First-principles data

GaIr3La2 [R-3m], neutral point defect V_La, supercell size: 24 atoms, reference: pure elements by r2SCAN+rVV10 => defect formation energy 2.56 eV
Pt5Ni [Cmmm], (010) surface, 17.4 Å film by rMS-RPBEl => density of states within about 0.2 eV of the Fermi level 1.311 states/eV per atom, spin polarisation near the Fermi level -23.88 %, largest spin moment on one atom 1.042 μB
Zn8Cu3Ca3 [C2/m], neutral point defect V_Zn (5-fold site), supercell of 28 atoms by v2-sregTM => density of states within about 0.4 eV of the Fermi level 0.439 states/eV per atom
PbSnSr8O12 [R-3] by MS2 => energy of mixing from Sr4SnO6 and Sr4PbO6 in the R-3c structure 0.515 meV/atom
In2Ni4LaCa [Pmm2], neutral point defect V_La, supercell size: 32 atoms, reference: pure elements by HSE06 (remark: doubtful: it includes the strain energy of another functional's geometry) => defect formation energy 3.42 eV
chalcostibite CuSbS2, point defect Mn_Sb, on 1 of 8 sublattice sites by r2SCAN => net spin moment of the cell 4 μB, largest spin moment on one atom 4.200 μB
Cu3NiPd4 [P4/mmm], neutral point defect V_Cu (site 3 of 3), supercell size: 32 atoms, reference: pure elements by PBEsol => defect formation energy 1.40 eV
Ag3Ti2(110) surface [P4/nmm], 9.4-Å-thick slab by rMS-RPBEl => net moment 0.37 μB per atom